DFT results

At the rev-vdW-DF2 level, the surface step CH3CCHC(CH2)O* + O* → CH2CCHC(CH2)O* + OH* on the (110) face of molybdenum (remark: this method missed its lab check) shows a barrier height from the separately adsorbed reactants of 1.49 eV.
According to rev-vdW-DF2, the reaction Ru(C2H5)Cp(CO)2* + O* → Ru(C2H5)Cp(CO)* + CO2* on Ru(0001) (remark: this method missed its lab check; the saddle is only one stage's, and another may be higher; DFT didn't follow the whole path) has a barrier height from the separately adsorbed reactants of 1.56 eV.
At the RPBE//rev-vdW-DF2 level, the reaction acac* + NH3* → Hacac* + NH2* on Ir(111) (Hacac: acetylacetone (enol), acac: acetylacetonate) shows a barrier height from the separately adsorbed reactants of 1.31 eV.
According to RPBE//rev-vdW-DF2, the reaction RhCp(CO)2* + H* → Rh(CO)2* + CpH* on Rh(211) (remark: a bond is so stretched that an adsorbate may be little more than its pieces; the saddle is only one stage's, and another may be higher; DFT didn't follow the whole path) has a barrier height from the separately adsorbed reactants of 0.88 eV.